According to optB88-vdW, rhombohedral ordered Ge₀.₁₂₅Si₀.₈₇₅ [R3m] ((0001) biaxial strain ε = +1% (a {111} plane of the underlying cubic structure)) has a calculated widest gap near the Fermi level of 0.711 eV and a calculated gap between filled and empty levels of 0.711 eV.
At the r2SCAN level, the neutral Nb vacancy (VNb) in fluorite-type NbH₂ (48-atom supercell, Nb-rich conditions) shows a formation energy of 1.42 eV.
At the PBE level, trigonal TaNbC [P3m1] shows a lattice constant a of 3.130 Å, a lattice constant c of 4.975 Å, a density of 11.25 g/cm³, a mean distance to the nearest neighbour of 2.196 Å and a shortest distance between two atoms of 2.193 Å.
At the LDA level, a (112̄0)-oriented trigonal In₃PAs₂ surface [P3m1] (8.6-Å-thick slab) (remark: doubtful: it includes the strain energy of another functional's geometry) shows a surface energy of 0.65 J/m2.
At the r2SCAN level, Br substituting for Te in Mg2STe [P3m1] (11.1% Br) shows a calculated widest gap near the Fermi level of 2.310 eV and a calculated gap between filled and empty levels of 0.000 eV.
At the PBE level, AlIn3N2As2 [P3m1] shows a density of 5.531 g/cm³, a mean distance to the nearest neighbour of 2.290 Å, a lattice constant a of 3.795 Å, a lattice constant c of 13.22 Å, a mean distance from Al to its nearest neighbour of 2.227 Å and a mean distance from In to its nearest neighbour of 2.219 Å.
At the SevenNet-0 (machine-learned potential) level, O-site N (NO) (2-fold site) in hexagonal Al₂H₃P₃O₉ [P6₃/m] (1 out of 18) shows a substitution energy of 4.59 eV.
According to r2SCAN+rVV10, a neutral S-on-Se antisite (SSe) in tetragonal ordered CdS₀.₅Se₀.₅ [P4/mmm] (32-atom host supercell, chemical potentials taken from the elemental phases) (remark: doubtful: it includes the strain energy of another functional's geometry) has a formation energy of -0.36 eV.